4H-silicon carbide, Cr_Si defect, 4H polytype, charge -2, spin 2, on the quasi-cubic site of Si, about C3v symmetry, nucleus: C with 3 Si at 1.81 to 1.83 Å and 1 Cr at 2.07 Å, 2.07 Å from the atom with the most spin, mean of 3 alike by HSE06 => isotropic HFCC for ¹³C -10.2 MHz, ¹³C anisotropic hyperfine parameter b (A∥ = a + 2b) -0.70 MHz, N↑ − N↓ in the atom's Voronoi cell 0.018 electrons, integrated s spin density inside the atomic PAW sphere -0.006 electrons, p contribution to the site's PAW-sphere spin magnetisation -0.020 electrons